We ran r²SCAN on Al at a Hf site in the (100) twin boundary of the monoclinic HfO₂ polymorph (q = -1, 1 solute atom per 1.10 nm²) (remark: not checked against measurements; no finite-size charge correction) and found that its E_seg at the most stable segregation site, relative to a substitutional site in bulk HfO₂ (negative if bound) is -0.06 eV.

When thermal ALD of RuAl on Al/Ru-terminated RuAl(110) from RuCp2, then AlH3(N(CH3)3) (doses: 10 Pa for 2 s then 100 Pa for 10 s, with 5 s purges) is calculated with a mean-field microkinetic model on rev-vdW-DF2 (worse than guessing on published processes) (remark: this model missed its lab check; the model has no sink for the precursor's carbon, so any that stays limits growth; the cycles deposit an excess of the co-reactant's metal, off the film's composition, with solid C favoured; the co-reactant alone keeps depositing its own metal), the net number of Al atoms deposited per unit area per cycle at 300 °C is 1.2e+07 atoms/nm² and the net number of Ru atoms deposited per unit area per cycle at 300 °C is 0.29 atoms/nm².

We ran HSE on a pair made of a native C interstitial and a P-for-C substitution in 4H-SiC (P6₃mc, No. 186) (at the h site of C, total magnetic moment 1 μ_B for q = 0 and 0 μ_B for q = -1) (remark: such values missed their lab check) and found that its Franck–Condon shift dFC in charge state 0, from the geometry of charge state -1 is 0.42 eV, its mean number of phonons emitted (Huang–Rhys factor) on relaxing in charge state 0 from the charge -1 geometry is 6.9, its accepting-mode phonon energy ħΩ for charge state 0, along the 0/-1 configuration coordinate is 54 meV, its Franck–Condon shift dFC in charge state -1, from the geometry of charge state 0 is 0.37 eV, its mean number of phonons emitted (Huang–Rhys factor) on relaxing in charge state -1 from the charge 0 geometry is 5.9 and its accepting-mode phonon energy ħΩ for charge state -1, along the 0/-1 configuration coordinate is 55 meV.

When a surface O atom (bonded to 2 Ga, and to Hf of the adsorbate; 0.1 Å below the adsorbate-free surface's top heavy atom; one of 2 alike) beside intact adsorbed Hf(NMe2)4 on adsorbate-free β-Ga₂O₃(010) (adsorbed at a surface density of 0.73 × 10¹⁴ per cm²) is calculated with r2SCAN on r2SCAN+rVV10 geometries (remark: the surface is metastable, as it has a lower form; partly dissociated, with a bond stretched by over 18%; a bond of the surface opens), the atoms-in-molecules (AIM) charge on O in the ground state is -1.29 e, the final-state Bader charge of O, including the core-hole charge is -0.79 e and the spread of initial-state O 1s binding-energy shifts over like sites (maximum minus minimum) is 0.14 eV.

We ran ωB97M-V/SMD//B3LYP-D4 on the first TS of the aqueous Ga(OH)₂(H₂O)-NHGa(OH)₂(H₂O) + HBr reaction (Ga-N bond breaking, cluster model of GaN) (3 further explicit waters, etchant at 1 mol/L, its parts already together, a path on which the metal first binds the new group; at this point: Ga-Br forms) and found that its Wiberg bond index of the forming Ga–Br bond is 0.22.

We ran r2SCAN+rVV10 on r2SCAN geometries on one impact of a neutral 25 eV Xe atom on amorphous SiO₂ with 1.4 free OH groups per nm² (0 K slab, normal-incidence trajectory whose line lies 0.34 Å from O 0.6 Å under the top and 1.46 Å from Si 1.2 Å under the top) (remark: not checked against measurements; a longer run might end differently; one trajectory, not a mean; a learned potential made the glass) and found that its net reaction energy of the Xe impact, relaxed slab with Xe and all ejecta at rest, against the untouched slab and free projectile is -0.21 eV.

When the band of the symmetric N-C stretch of CH3 bonded to N (4 modes per cell) at the reacting site after the step Ti(NMe2)4 → Ti(NMe2)3* + NMe2* on bare ruthenium (0001) substrate (in-plane cell area of 1.0 nm²) is calculated with GGA-PBEsol (remark: the product may have lower forms), the average length of the bonds undergoing the stretching vibration is 1.453 angstrom.

We ran r2SCAN+rVV10 on a surface Al atom (bonded to 8 Al, and to C of the adsorbate; 0.3 Å above the adsorbate-free surface's top heavy atom) beside intact adsorbed hexafluorobutadiene on bare Al(111) slab (adsorbed at a surface density of 0.91 × 10¹⁴ per cm²) (remark: at best metastable, as a reacted form is lower) and found that its Al-Al bond length (min) is 2.83 angstrom, its d_max(Al–Al) is 3.01 angstrom and its Al–C bond length to the adsorbate is 2.10 angstrom.

When a Sb atom (in C4H12N2Sb; bonded to 2 N, and to Si of the surface) of the adsorbed product of the step Si-H* + Sb(NMe2)3 → Si-Sb(NMe2)2* + HNMe2 on Si(100)-(2×1):H with H–Si–Si–H dimers (adsorbed at a surface density of 0.85 × 10¹⁴ per cm²) is calculated with r2SCAN ΔSCF on r2SCAN+rVV10 geometries (remark: not checked against measurements; the product may have lower forms), the initial-state part of the Sb 3d5/2 shift (relative to Sb bonded to 3 N in gaseous Sb(NMe2)3) is 0.38 eV.

We ran r2SCAN+rVV10 on a single Co adatom on Rh(111) under 1.5% of biaxial tension (remark: this method missed its lab check on metal adatoms; the slab's magnetism may be an artefact) and found that its adatom binding energy relative to the free atom (negative = bound) is -3.847 eV.

We ran harmonic transition-state theory on optB88-vdW//rev-vdW-DF2 on H abstraction from adsorbed AlH(N(CH₃)₃) to give adsorbed Al(N(CH₃)₃) and adsorbed H on the Al-terminated Ni₂Al₃(101̄1) surface (remark: the same calculation in rev-vdW-DF2 missed its lab check on barriers) and found that its log10 kf(200 °C) in s⁻¹ is 10.3, its log10 kf(300 °C) in s⁻¹ is 10.8, its log10 kf(400 °C) in s⁻¹ is 11.1 and its log10 of the site-normalized backward rate constant in s⁻¹ at unit coverages, 300 °C is 7.7.

We ran r2SCAN+rVV10 on an adsorbed palladium cluster of 4 atoms on clean TaC(100) (lowest-energy structure found, unreacted with the surface) (remark: this method missed its lab check) and found that its −E_form per atom of the adsorbed cluster, relative to isolated adatoms (positive = stable) is 0.50 eV, its dissociation energy for loss of one atom as an isolated adatom is 0.83 eV, its per-atom atomization energy of the supported cluster, to free atoms and the bare surface is 4.12 eV and its energy required to break up into separate 2- and 2-atom clusters on the surface is 0.81 eV.

We ran rev-vdW-DF2 on a bilayer of GaSe-type Ga2SSe (S-Ga-Ga-Se from the bottom) in AbbA CbbC stacking (sites lettered from the bottom, anions in capitals) (remark: not checked against measurements; sensitive to the choice of valence shells) and found that its energy relative to AbbA BaaB stacking is -1.80 meV per unit cell and its distance from the top atomic plane of the lower layer to the bottom atomic plane of the upper layer is 3.144 angstrom.

When the reaction MoCp2Cl2* → Mo(cyclo[CCHCHCHCH])CpCl2* + H* on Mo(110) precovered with 6.8 Cl per nm² (1.75 nm² cell) is calculated with rev-vdW-DF2 (remark: this method missed its lab check on clean surfaces' barriers; an adsorbed state may be short-lived), the intrinsic activation energy of the surface step, from the adsorbed reactant is 0.72 eV.

When F-43m GaP with [Te_P] = 1.5×10²¹ cm⁻³ (6.25% of P sites) (periodic dopants in charge state q = 0, undoped lattice parameters from r2SCAN, w/o SOC) is calculated with HSE06 on r2SCAN geometries (remark: this method missed its lab check), the calculated ΔEg (undoped host, same electron density, jellium background) is -0.061 eV.

When an O atom (bonded to 4 Ga; 2.59 Å from the defect) at an O vacancy holding two H (charge +2; as one H on metal and a hydroxyl; the missing O was bonded to 2 Ga and 1 Zn; nearest metals Ga at 1.8 Å, Ga at 1.9 Å, Zn at 2.6 Å, Ga at 2.9 Å and Ga at 3.7 Å) in amorphous indium gallium zinc oxide with an atomic ratio of In:Ga:Zn = 1:4:1 is calculated with HSE06 on r2SCAN geometries (remark: such values missed their lab check; a learned potential made the glass; the sign means little, as η is near 1), the C_Q (e²qQ/h) of ¹⁷O is 1.35 MHz.

When an SnS-type monolayer of SnGeSeTe (Ge and Te above, Sn and Se below) (relaxed from a polar start) is calculated with r2SCAN+rVV10 (remark: not checked against measurements), the length of the armchair lattice vector is 4.477 angstrom, the length of the zigzag lattice vector is 4.184 angstrom, the distance between the top and bottom atomic planes is 2.87 angstrom, the ferroelectric displacement of the metal atoms in the armchair direction is 0.358 angstrom, the in-plane P_2D is 346 pC/m and the step in the planar-averaged electrostatic potential, upper vacuum minus lower is -0.340 V.

We ran PBEsol on r2SCAN geometries on an added Au atom in a-MoN (optimized from starting points in the largest free-volume pockets, avg. over sites) (remark: not checked against measurements; a learned potential made the glass) and found that its incorporation energy with respect to bulk Au is 1.47 eV.

When the Si-H bond of Si(SiH₃)(OH)₂-H, a model cluster for silicon, oxidized by aqueous H₂O₂ in the presence of NH₃ (stepwise oxidation by 1 molar preassociated etchant with 3 added explicit waters) is calculated with LC-ωPBE-D3(BJ)/SMD//B3LYP-D4 (remark: this method missed its lab check), the effective activation Gibbs energy at 25 °C (maximum rise above the lowest preceding minimum, reactants included) is 96.7 kJ/mol and the log10 k (Eyring, per bond, k in s⁻¹, 25 °C, 1 M preassociated etchant) is -4.1.

We ran HSE06 on r2SCAN geometries on a Ga atom (bonded to 4 O; 3.19 Å from the defect) at an O vacancy holding two H (charge 0; as two H on metals; the missing O was bonded to 1 In and 2 Ga; nearest metals Ga at 2.0 Å, Ga at 2.2 Å, In at 2.3 Å, Ga at 2.8 Å and Ga at 3.5 Å) in amorphous InGaO_x (In/Ga = 1/2) (remark: such values missed their lab check; a learned potential made the glass; the sign means little, as η is near 1) and found that its ⁷¹Ga NMR quadrupolar coupling parameter C_Q is 22.1 MHz.

When initially bare GaAs(110), after adsorbing 13.3 H per nm² (1.35 nm² cell) is calculated with r2SCAN+rVV10 (remark: a rebuilt layer, which a real surface needn't reach), the number of back bonds broken in the simulation cell is 3.

When a short-circuited CoAl(110)/wurtzite Ga₀.₆₇Sc₀.₃₃N(0001)/CoAl(110) capacitor (8 cation layers thick, ordered alloy with zigzag minority-cation chains, CsCl-type CoAl strained to match the film, abrupt interfaces, single domain) is calculated with r2SCAN+rVV10 (remark: not checked against measurements; the electrode is strained by up to 6.6%), the P⊥ (E = 0, mid-film structure, vs. layered hexagonal) is 118.3 μC cm⁻², the D at the film center is 120.8 μC cm⁻² and the mid-film strain along the film normal, referenced to bulk with identical in-plane lattice constants is 0.4 %.

When an O atom (bonded to 2 Ga and 1 Zn; 3.20 Å from the defect) at an O vacancy with one H 2.1 Å away (charge -1; as H on metal; the missing O was bonded to 1 Ga and 2 Zn; the metals nearest to the vacant site are Zn at 1.4 Å, Ga at 1.6 Å, Zn at 2.8 Å, Zn at 3.4 Å and Zn at 3.6 Å) in amorphous InGaZnO4 is calculated with HSE06 on r2SCAN geometries (remark: such values missed their lab check; a learned potential made the glass; metals trap two of the electrons, and in HSE06 such forms are almost never as stable as charge +1), the C_Q (e²qQ/h) of ¹⁷O is 4.68 MHz.

When a pair made of a Cl-for-O substitution and a C-for-O substitution in m-ZrO₂ (defect charge 0, S = 1/2, O positions (4 × Zr, d_avg = 2.21 Å) and (3 × Zr, d_avg = 2.09 Å), ~C1 point symmetry) is calculated with DD-PBE0 on HSE06 geometries (remark: this charge is never the stable one), the integrated spin density summed over all C sites is 0.65 electrons, the integrated spin density summed over all Cl sites is 0.10 electrons, the integrated spin density summed over all O sites is 0.10 electrons and the integrated spin density summed over all Zr sites is 0.16 electrons.

When B on Te's site in rhombohedral Bi2Te3 (R-3m) (on the 6c site with 3 Bi + 2 Te neighbours at a mean 3.36 Å) is calculated with r2SCAN+rVV10 with HSE06 band edges (remark: spin-orbit coupling matters here, and is left out; an unsure finite-size correction; this method missed its lab check), the transition level ε(5+/4+) measured from the VBM is 0.31 eV and the transition level ε(5+/4+) measured down from the CBM is 0.53 eV.

We ran PBE0-D3(BJ)/SMD//B3LYP-D4 with no outer waters on the aqueous conversion of [HgBr(H2O)4]⁺ (distorted square pyramidal, singlet) to [HgBr(H2O)3]⁺ (tetrahedral, singlet) (balanced by liquid water) (remark: not checked against measurements) and found that its standard Gibbs free energy change at 25 °C is 0.1 kJ/mol.

We ran DD-r2SCAN on a pair made of the H interstitial and a W-for-Hf substitution in ZrHfO₄ (Pc, No. 7) (μ_tot(q = -1) = 2 μB, μ_tot(q = -2) = 1 μB, q = -1 in a metastable atomic configuration) (remark: such values missed their lab check) and found that its vertical photoluminescence energy for electron capture at charge -1 is 0.10 eV and its vertical optical transition energy for electron ionization at q = -2 is 2.60 eV.

When solid C3H9B3Cl9N3Si3 (SMILES Cl[Si](Cl)(Cl)CB1NB(C[Si](Cl)(Cl)Cl)NB(C[Si](Cl)(Cl)Cl)N1) (2 formula units per primitive cell of the R3c molecular crystal) is calculated with PBE0-D4//rev-vdW-DF2 (remark: the same calculation in rev-vdW-DF2 missed its lab check on differences between like compounds), the ΔE_sub (static, no vibrations) is 150.1 kJ/mol, the ΔH_subl at T = 298 K is 145.8 kJ/mol and the D4 dispersion correction to the static sublimation energy is 157.1 kJ/mol.

We ran r2SCAN on r2SCAN+rVV10 geometries on a free-standing (010) film of 6 cation layers cut from polar orthorhombic (Pca21) ZrO2 (polar axis c, 2×1 cell, bare, doped with 2 Y for Zr and 1 O vacancy per 54 Å² cell, dopants in the outermost cation layer) (remark: the same calculation in r2SCAN+rVV10 missed its lab check; the doped film is only metastable with the dopants in the middle; includes a rearrangement of a face with the dopants in the middle) and found that its ΔE_seg of Y from the middle of the slab (favorable if < 0) is 0.206 eV per Y.

When the H interstitial in cubic BN (F4̄3m, No. 216) (spin state with total moment 0 μB for defect charge +1 and 1 μB for defect charge 0) is calculated with DD-r2SCAN, the generalized coordinate change ΔQ, charge states +1/0 is 0.89 amu^½ Å and the largest atom displacement on changing charge state, +1/0 is 0.47 angstrom.

We ran HSE on a Si dangling bond (backed by two N and one O) with added F near the interface of Si2N2O on Si(001) (3.5 Å into the amorphous Si2N2O from interface 1) (remark: one site in one model; shallow levels aren't counted; a lower structure may be missing) and found that its single stable charge state over the full range of EF in the Si gap is 0.00 e.

We ran TASK on r2SCAN geometries on MgZnO2 (Pmc21) with Si on 12.5% of the Mg sites (2.6×10²¹ cm⁻³) (ordered alloy, periodic array of neutral dopants, at the undoped r2SCAN lattice, no spin-orbit coupling) (remark: not checked against measurements) and found that its penetration of the Fermi level into the rigid conduction band of the undoped host filled with as many electrons is 2.098 eV and its electronic density of states at EF from the undoped band structure, rigidly filled with the same number of conduction electrons is 5.3e+21 per eV per cm³.